Simulation summary

unsupported 5-cation-layer HfO2 (101) slab cleaved from the tetragonal P42/nmc phase, reference cell for hkl: 3.6 × 3.6 × 5.2 Å, adsorbate loading per face: 6 H2O per 45 Å²; one-shot HSE06 on r2SCAN+rVV10 orbitals and geometries (remark: the same calculation in r2SCAN+rVV10 missed its lab check); surface formation energy (mean of both faces, relative to the crystal and free H2O at 0 K) -0.6 J/m2; total-energy change on adsorption per H2O added to the pristine slab (negative if stabilizing) -0.835 eV
isolated slab with 8 metal-atom layers built from bulk P21/c ZrO2 in the (011) orientation, each face with 3 extra O in peroxide form per 38 Å² surface cell; one-shot HSE06 on r2SCAN+rVV10 orbitals and geometries (remark: not checked against measurements); surface formation energy (mean of both faces, relative to the crystal and free O2 at 0 K) 2.3 J/m2; relative energy (references: bulk monoclinic P21/c and free O2, 0 K) 690.8 meV per cation; surface peroxide formation energy E_f per extra O atom (bare slab reference, O2 reservoir, negative if favorable) 0.669 eV; shift in bulk-based ionization potential from the bare-slab value (averaged over both surfaces) 1.37 eV
unsupported 8-cation-layer Hf0.5Zr0.5O2 (100) slab cleaved from the tetragonal P42/nmc phase, indexing cell: 3.6 × 3.6 × 5.2 Å, cation order: alternating Hf/Zr planes, H2O coverage: 4 per 37 Å² cell on each face; PBEsol on r2SCAN+rVV10 geometries (remark: the same calculation in r2SCAN+rVV10 missed its lab check); surface formation energy (mean of both faces, relative to the crystal and free H2O at 0 K) -0.6 J/m2